r2SCAN with half a core hole gives an O atom (neighbours Ga at 1.95 Å (which has 4 O), Ga at 1.99 Å (4 O), Zn at 2.11 Å (5 O), In at 2.33 Å (5 O); 1.64 Å from the defect) at an O vacancy (charge +2; the missing O was bonded to 2 In, 1 Ga and 1 Zn; nearest metals Ga at 1.6 Å, Zn at 1.9 Å, In at 2.5 Å, In at 2.7 Å and In at 3.3 Å) in amorphous In-Ga-Zn-O (In:Ga:Zn = 2:1:2) (1 eV broadening, energy scale calibrated to ZnO's measured peak) (remark: not checked against measurements; a learned potential made the glass; includes a lasting rearrangement of the glass) a peak cross-section of the O K-edge absorption (1st of 2 peaks) of 1.35 Mb and a peak cross-section of the O K-edge absorption (2nd of 2 peaks) of 0.68 Mb. r2SCAN on HSE06 geometries gives Al on Si's site next to Au on Si's site in diamond cubic Si [Fd-3m] (charge 0, spin 1, about C3v symmetry, nucleus: Si with 3 Si at 2.34 to 2.36 Å and 1 Au at 2.42 Å, 2.42 Å from the atom with the most spin, mean of 3 alike) (remark: the ground state is unsure; the isotropic part lacks core polarization) an isotropic ²⁹Si hyperfine coupling a of -36.2 MHz and an axial ²⁹Si hyperfine coupling b (A∥ = a + 2b) of -13.5 MHz. r2SCAN-D4/SMD//B3LYP-D4 predicts that the hydrolysis of the Si–C bond of SiF₃-CH₃ (a low-k organosilicate cluster model) in aqueous solution (6 further explicit waters, in pure water, associative path) (remark: this method missed its lab check) has a Gibbs energy barrier at 25 °C (largest rise from the reactants or any minimum reached first) of 124.4 kJ/mol and a log10 of the Eyring rate per bond in s⁻¹ (25 °C, in pure water) of -9.0. r2SCAN meta-GGA gives a free-standing 1.02 nm diameter [100] nanowire of Nb3Al [Pm-3n] (24 atoms per repeat, as Al6Nb18, 300 K, current along the wire) (remark: not checked against measurements; magnetic here, unlike the bulk, perhaps spuriously) a ballistic conductance of 3.02 G₀, a ballistic conductance per cross-sectional area of 0.288 ×10¹⁵ S/m², a ratio to the bulk's ballistic conductance per area of 0.298, a ratio to the bulk's conductivity (at the same constant relaxation time) of 0.215 and a share of the ballistic conductance in the majority spin channel of 75 %. RPBE on r2SCAN+rVV10 geometries gives a shorted capacitor of polar (Pca21) Hf0.5Zr0.5O2 (001) between Ti-ended TiB2(0001) electrodes (8 cation planes thick, ordered alloy, AlB2-type TiB2 strained to fit the film, abrupt single-domain model, polarization counted from cubic fluorite) (remark: not checked against measurements; a band edge is near the Fermi level in r2SCAN+rVV10, so carriers may spill into the film) an out-of-plane electric field in the film (negative if it opposes the polarization) of -3.7 MV/cm. HISS predicts that a C vacancy near the interface of SiO2 on 4H-SiC(1-100) (0.2 Å into the 4H-SiC from interface 1, at a site bonded to 1 O + 3 Si) (remark: one site in one model; one charge is only metastable; the defect moves or rebonds away from this site; its rebonding leaves an atom further out short of a bond; not converged with the cell's size; the same calculation in HSE06 missed its lab check) has a transition level above valence band of 4H-SiC (0/-2) of 4.26 eV and a transition level above valence band of 4H-SiC (-1/-2) of 4.25 eV. r2SCAN+rVV10 predicts that the band of the scissor of SH2 bonded to Zn (the lower in wavenumber of 2 such; one mode per cell) at the reacting site after the step S-H* + SiMe3(NMe2) → S-SiMe3* + HNMe2 on (110) face of zinc-blende ZnS covered with one H₂S per outermost zinc atom, with one in three molecules dissociated into SH and H (1.2 nm² cell) (remark: not checked against measurements; the product may have lower forms) has an infrared intensity (per cell, field normal to the surface) of 0.2 km/mol. GGA-PBEsol predicts that Be-substituted wurtzite ZnO (8.33% cation-site substitution) ((0001) film at -2% biaxial strain, one quasi-random Zn44Be4O48 cell, uniform polarization reversal through the layered hexagonal structure) (remark: the same calculation in r2SCAN+rVV10 missed its lab check; real films switch at far lower fields) has an intrinsic coercive field from the path's steepest slope (forward) of 39.0 MV/cm and an intrinsic coercive field from the path's steepest slope (backward) of 39.5 MV/cm. PBE0-D3(BJ) on r2SCAN+rVV10 geometries predicts that one Xe atom in amorphous GeSe2 (at one cell's bottleneck, centred 2.23 Å from the nearest atom of the undisturbed glass, closest contact Xe to Se 3.33 Å) (remark: not checked against measurements; a learned potential made the glass; what the saddle joins is unconfirmed; counted from a lower form of the glass; the top is approximate, as no saddle converged) has a barrier to permeation (highest point of the easiest path through the glass, relative to the free gas) of 1.43 eV and a barrier to diffusion (highest point of the easiest path through the glass, relative to the lowest site) of 1.71 eV. r2SCAN on HSE06 geometries gives the silicon–phosphorus complex (Si_{In}–P_{In}) in cubic InP [F4̄3m] (charge +2, spin 1/2, about Cs symmetry, nucleus: In with 4 P at 2.54 to 2.63 Å, 6.7 Å from the atom with the most spin) a net spin on the atom (in its Voronoi cell) of 0.025 electrons. r2SCAN+rVV10 predicts that N2H4 adsorbed on fluorinated monoclinic ZrO2(-111), with 18.0 F per nm² (coverage 0.75 per nm², intact) (remark: not checked against measurements; the surface is metastable, as it has a lower form; a bond of the surface opens) has an adsorption energy (negative if bound) of -1.52 eV. HSE06 ΔSCF on r2SCAN+rVV10 geometries predicts that a surface O atom (bonded to H and 2 Hf, and to Hf of the adsorbate; 0.2 Å above the adsorbate-free surface's top heavy atom) beside the adsorbed product of the step O-HfCl3* + H2O → O-HfCl2(OH)* + HCl (earlier: HfCl4 binds at O-H and loses Cl as HCl) on (001)-oriented monoclinic HfO₂ after surface hydroxylation (7.6 × 10¹⁴ OH/cm² in bridging sites) (coverage 0.95 per nm²) (remark: its lab check passed, but had no case like this; the product may have lower forms) has a core-level O 1s binding energy (from the vacuum level of the adsorbate-free surface, calibrated to one measured line) of 537.31 eV and a core-level O 1s binding-energy shift (relative to the substrate's own line) of 2.00 eV. GGA-PBEsol gives the band of the C-C stretch of CH bonded to two C and Ru (mixed with the bend of CH bonded to two C and Ru; the higher in wavenumber of 2 such; 2 modes per cell) at the reacting site after the step O-H* + RuCpEt(CO)2 → O-Ru(C5H5)(CO)2* + C2H6 on α-cristobalite SiO₂(101) surface with 4.9 single silanol groups per nm² (1.6 nm² cell) (remark: not checked against measurements; the product may have lower forms) an infrared intensity (per cell, field normal to the surface) of 0.4 km/mol. r2SCAN meta-GGA predicts that a cobalt-for-tin substitution in Zn₂SnO₄ [P4₁22] has a distance from the Co atom to its nearest neighbour, O (charge +1) of 1.84 Å, a displacement of the Co atom from the lattice site (charge +1) of 0.03 Å, a distance from the Co atom to its nearest neighbour, O (charge 0) of 1.87 Å, a displacement of the Co atom from the lattice site (charge 0) of 0.05 Å, a distance from the Co atom to its nearest neighbour, O (charge -1) of 1.93 Å and a displacement of the Co atom from the lattice site (charge -1) of 0.07 Å. DFT-LDA gives rock salt AlN with Sr on 12.5% of the cation sites and Ti on 12.5% of the cation sites (stress-free, one quasi-random Al36Sr6Ti6N48 cell) (remark: not checked against measurements) a lattice constant a of 4.261 Å. HSE06 hybrid DFT gives titanium at an interstitial site in zinc-blende GaAs (charge +2, spin 1, about C3v symmetry, nucleus: As with 4 Ga at 2.38 to 2.47 Å, 5.05 Å from the atom with the most spin, mean of 3 alike) (remark: the isotropic part lacks core polarization; in a test radical the isotropic part was over 25% off the all-electron value) a principal ⁷⁵As hyperfine value (smallest in size) of 10.6 MHz, a principal ⁷⁵As hyperfine value (middle in size) of 11.2 MHz and a principal ⁷⁵As hyperfine value (largest in size) of 11.4 MHz. binary-encounter-Bethe (BEB) theory on G0W0 levels//ωB97X-D3(BJ) gives gaseous Mo(CO)2 (name: dicarbonylmolybdenum) (remark: not checked against measurements; a ground state's spin is unsure) a total electron-impact ionization cross section at 8 eV of 0.177 Å², a total electron-impact ionization cross section at 10 eV of 1.29 Å², a total electron-impact ionization cross section at 12 eV of 2.35 Å², a total electron-impact ionization cross section at 15 eV of 3.79 Å², a total electron-impact ionization cross section at 20 eV of 6.55 Å² and a total electron-impact ionization cross section at 30 eV of 10.2 Å². rev-vdW-DF2 predicts that loss of one I atom from adsorbed SiI₂ to the surface, forming SiI* and I*, on Si-terminated Mo₅Si₃(110) (remark: this method missed its lab check) has an activation barrier from the adsorbed reactant of 0.30 eV and an energy of the transition state relative to the gas-phase reactant of -2.52 eV. rev-vdW-DF2 predicts that Hf in place of one Ni atom 0.1 Å below the Ni/Si-terminated NiSi(010) surface (axes b < a < c, Hf relaxes off the site) (remark: metastable, as a structure with a displaced host atom lies lower) has a height of Hf above the clean surface's top atoms of 0.51 Å, a displacement of Hf from the lattice site of 0.90 Å, a distance from Hf to the nearest Si of 2.62 Å, a distance from Hf to the nearest Ni of 2.66 Å, a Bader charge of Hf of 1.31 e and a largest displacement of a host atom of 0.34 Å. r2SCAN+rVV10 predicts that layered hexagonal phase of GaN containing zinc at 16.7% and silicon at 16.7% of the cation sites, constrained to stay flat (clamped to the wurtzite phase's (0001) plane at -2% biaxial strain, one quasi-random Ga32Zn8Si8N48 cell) (remark: not checked against measurements) has a lattice constant a of 3.085 Å and a lattice constant c of 5.363 Å. PBEsol (partly with r2SCAN force constants) + T-matrix and Boltzmann transport gives a hydrogen-for-carbon substitution in 4H-SiC (4H polytype, quasi-cubic (k) C site, charge -1, H relaxed off the site, no free-carrier scattering, 1e20 defects/cm³, averaged over directions) (remark: the same calculation in r2SCAN missed its lab check on dopants that give free carriers; the defect's scattering is probably a little low; from a small supercell, whose images affect the defect strongly; rough, as a distortion around the defect is nearly unstable) a lattice thermal conductivity at 300 K (with only the defect's force-constant change) of 98.4 W/(m K). HSE06 hybrid DFT predicts that an O vacancy near the interface of HfO2/SiO2 on Si(001) (model 2) (3.7 Å into the amorphous HfO2 from interface 3, the second interface of SiO2 with HfO2, at a site bonded to 3 Hf) (remark: one site in one model; one charge is only metastable; a lower structure may be missing; this method missed its lab check; includes rebonding) has a mass-weighted displacement ΔQ between the charge states (+2/0) of 16.7 amu^½ Å. BEEF-vdW on rescaled rev-vdW-DF2 geometries predicts that inward diffusion of O at the Si-terminated tetragonal WSi2(112) surface (the most weakly bound atom of an adsorbed layer of 4.8 O atoms/nm² (4 per cell), with the others left on the surface, from its most stable site up to 2.15 Å deep to that 2.15 to 4.3 Å deep) (remark: not checked against measurements; a lower route may have been missed) has an overall barrier (without zero-point energy) of 2.63 eV. HISS gives an oxygen-for-arsenic substitution in zinc-blende AlAs (net spin 0 μB at charge +1 and 1 μB at charge 0) a mass-weighted displacement ΔQ between the charge states (+1/0) of 2.87 amu^½ Å and a largest displacement of an atom between the charge states (+1/0) of 0.50 Å.